DFT results

[r2SCAN on HSE06 geometries] alpha-quartz silica [#154], oxygen–arsenic defect pair (O_{i}–As_{Si}), charge 0, spin 1/2, about C1 symmetry, nucleus: O with 1 Si at 1.61 Å and 1 As at 1.75 Å, 2.4 Å from the atom with the most spin (remark: in a test radical the isotropic part was over 25% off the all-electron value): isotropic ¹⁷O hyperfine coupling a = -6.86 MHz, axial ¹⁷O hyperfine coupling b (A∥ = a + 2b) = -8.27 MHz
[r2SCAN on HSE06 geometries] monoclinic hafnium oxide [#14], arsenic-on-oxygen substitution, charge +2, spin 1/2, on the O site with 3 Hf at a mean 2.08 Å, about C1 symmetry, nucleus: O with 4 Hf at 2.05 to 2.29 Å, 2.54 Å from the atom with the most spin (remark: this charge is never the stable one; in a test radical the isotropic part was over 25% off the all-electron value): isotropic ¹⁷O hyperfine coupling a = -16.6 MHz, axial ¹⁷O hyperfine coupling b (A∥ = a + 2b) = -4.44 MHz
[r2SCAN on HSE06 geometries] rutile tin dioxide, silicon-on-tin substitution, charge +1, spin 1/2, about C2v symmetry, nucleus: O with 1 Si at 2.13 Å and 2 Sn at 2.24 Å, with the most spin (remark: in a test radical the isotropic part was over 25% off the all-electron value): isotropic ¹⁷O hyperfine coupling a = -86.4 MHz, axial ¹⁷O hyperfine coupling b (A∥ = a + 2b) = -107 MHz
[PBEsol on HSE06 geometries] wurtzite zinc oxide, hydrogen–copper defect pair (H_{i}–Cu_{Zn}), charge +1, spin 1/2, about Cs symmetry, nucleus: O with 1 Cu at 1.84 Å and 3 Zn at 1.98 to 2.02 Å, 1.84 Å from the atom with the most spin, mean of 2 alike: isotropic ¹⁷O hyperfine coupling a = -8.14 MHz, axial ¹⁷O hyperfine coupling b (A∥ = a + 2b) = -16.8 MHz, quadrupole coupling eQVzz/h of ¹⁷O = -1.75 MHz, net spin on the atom (in its Voronoi cell) = 0.102 electrons